Calculated properties

According to r2SCAN+rVV10, cubic antiperovskite Sr₃SiO (#221) has a density of 4.04 g/cm³, an energy above competing phases of 12 meV/atom and a cohesive energy of 4.21 eV/atom.